Calculations on a (111) slab of Pd6Cd2H (Fm-3m) with r2SCAN meta-GGA yield a surface energy of 1.18 J/m².